{"formula": "amorphous InGaZnO4", "case": "O atom (bonded to 3 Ga; 3.82 Å from the defect) at an O vacancy (charge 0; the missing O was bonded to 2 In and 1 Zn; nearest metals In at 1.8 Å, In at 1.8 Å, Zn at 2.9 Å, Zn at 3.4 Å and Ga at 3.6 Å)", "xc": "r2SCAN meta-GGA", "remark": "such values missed their lab check; a learned potential made the glass", "quadrupole coupling C_Q of ¹⁷O [MHz]": 5.84, "field-gradient asymmetry η": 0.55}
{"formula": "amorphous In-Ga-Zn oxide (In:Ga:Zn = 10:1:1)", "case": "O atom (bonded to 4 In; 3.92 Å from the defect) at interstitial H (charge -1; as H on metal; nearest metals In at 1.8 Å, In at 1.8 Å, In at 3.2 Å, In at 3.3 Å and In at 3.5 Å)", "xc": "HSE06 on r²SCAN geometries", "remark": "such values missed their lab check; a learned potential made the glass; usually not the lowest form at this charge; includes a lasting rearrangement of the glass", "quadrupole coupling C_Q of ¹⁷O [MHz]": 3.23}
{"formula": "a-InGaZnO (In:Ga:Zn = 1:3:2)", "case": "O atom (bonded to 1 In, 1 Ga and 2 Zn at 1.89 to 2.33 Å), no defects, quench #2", "xc": "r²SCAN with semicore states", "remark": "such values missed their lab check; a learned potential made the glass; the sign means little, as η is near 1", "quadrupole coupling C_Q of ¹⁷O [MHz]": -3.73}
{"formula": "a-InGaZnO (In:Ga:Zn = 2:2:1)", "case": "O atom (bonded to 2 Ga and 1 Zn at 1.82 to 1.97 Å), no defects, quench #2", "xc": "LAK on r²SCAN geometries", "remark": "such values missed their lab check; a learned potential made the glass", "quadrupole coupling C_Q of ¹⁷O [MHz]": 4.84}
{"formula": "a-GaZnO (Ga:Zn = 1:5)", "case": "O atom (bonded to 3 Zn; 2.68 Å from the defect) at an O vacancy (charge +2; the missing O was bonded to 1 Ga and 2 Zn; nearest metals Zn at 2.3 Å, Zn at 2.6 Å, Zn at 2.7 Å, Zn at 2.7 Å and Ga at 3.1 Å)", "xc": "HSE06 on r²SCAN geometries", "remark": "such values missed their lab check; a learned potential made the glass; includes a lasting rearrangement of the glass", "quadrupole coupling C_Q of ¹⁷O [MHz]": 4.35}
{"formula": "a-InGaZnO (In:Ga:Zn = 5:1:3)", "case": "O atom (bonded to 2 In, 1 Ga and 1 Zn; 3.06 Å from the defect) at an O vacancy (charge +2; the missing O was bonded to 3 In and 1 Ga; nearest metals In at 2.3 Å, In at 2.3 Å, Ga at 2.5 Å, In at 2.6 Å and In at 3.4 Å)", "xc": "LAK on r²SCAN geometries", "remark": "such values missed their lab check; a learned potential made the glass", "quadrupole coupling C_Q of ¹⁷O [MHz]": 2.11}
{"formula": "a-InGaZnO (In:Ga:Zn = 2:1:2)", "case": "O atom (bonded to 1 In, 2 Ga and 1 Zn; to 1 In and 2 Ga without the defect; 2.48 Å from the defect) at interstitial H (charge -1; as H on metal; nearest metals Ga at 1.6 Å, Ga at 2.1 Å, Zn at 2.9 Å, Ga at 3.2 Å and Ga at 3.2 Å)", "xc": "HSE06 on r²SCAN geometries", "remark": "such values missed their lab check; a learned potential made the glass; usually not the lowest form at this charge", "quadrupole coupling C_Q of ¹⁷O [MHz]": 4.92}
{"formula": "a-InGaZnO (In:Ga:Zn = 1:1:2)", "case": "O atom (bonded to 4 Zn; 2.50 Å from the defect) at an O vacancy (charge +2; the missing O was bonded to 1 In and 3 Zn; nearest metals In at 2.1 Å, Zn at 2.3 Å, Zn at 2.5 Å, Zn at 2.8 Å and Ga at 3.4 Å)", "xc": "HSE06 on r²SCAN geometries", "remark": "such values missed their lab check; a learned potential made the glass", "quadrupole coupling C_Q of ¹⁷O [MHz]": 1.90}
{"formula": "amorphous In-Ga-Zn oxide (In:Ga:Zn = 3:1:2)", "case": "O atom (bonded to 1 In, 1 Ga and 1 Zn at 1.82 to 2.13 Å), defect-free, quenched sample 2", "xc": "HSE06 on r²SCAN geometries", "remark": "such values missed their lab check; a learned potential made the glass", "quadrupole coupling C_Q of ¹⁷O [MHz]": 5.31}
{"formula": "a-InGaZnO (In:Ga:Zn = 4:2:3)", "case": "O atom (bonded to 2 In and 2 Zn at 1.98 to 2.23 Å), no defects, quench #5", "xc": "r²SCAN with semicore states", "remark": "such values missed their lab check; a learned potential made the glass; the sign means little, as η is near 1", "quadrupole coupling C_Q of ¹⁷O [MHz]": -2.13}
{"formula": "a-GaZnO (Ga:Zn = 1:1)", "case": "O atom (neighbours Ga at 1.86 Å (which has 4 O), Ga at 1.89 Å (4 O), Zn at 1.96 Å (4 O); 3.16 Å from the defect) at an O vacancy (charge +2; the missing O was bonded to 2 Ga and 1 Zn; nearest metals Zn at 2.7 Å, Ga at 2.7 Å, Ga at 3.1 Å, Zn at 3.7 Å and Ga at 3.8 Å)", "xc": "r2SCAN meta-GGA", "remark": "such values missed their lab check; a learned potential made the glass; the sign means little, as η is near 1", "quadrupole coupling C_Q of ¹⁷O [MHz]": 6.28, "field-gradient asymmetry η": 0.90}
{"formula": "amorphous Ga2O3", "case": "O atom (bonded to 3 Ga; 2.94 Å from the defect) at an O vacancy holding one H (charge +1; as H on metal; the missing O was bonded to 3 Ga; nearest metals Ga at 1.7 Å, Ga at 1.9 Å, Ga at 2.1 Å, Ga at 3.3 Å and Ga at 3.4 Å)", "xc": "LAK on r²SCAN geometries", "remark": "such values missed their lab check; a learned potential made the glass", "quadrupole coupling C_Q of ¹⁷O [MHz]": 4.52}